DFT-r2SCAN predicts that the (101) surface of Ba2MnSi2O7 [P-421m] has a surface formation energy of 0.85 J m-2.
DFT-r2SCAN predicts that Ho3RhO6 [No. 148] has a mass per unit volume of 8.59 g/cm^3 and a formation energy with respect to competing phases of 30 meV atom⁻¹.
HSEsol gives Pb7ZnSn24Te32 [No. 160] a mass per unit volume of 6.92 g/cm^3 and a formation energy with respect to competing phases of 14 meV atom⁻¹.
DFT-r2SCAN predicts that ScFePd6 [Fm-3m] has a ΔHf of -0.49 eV per atom.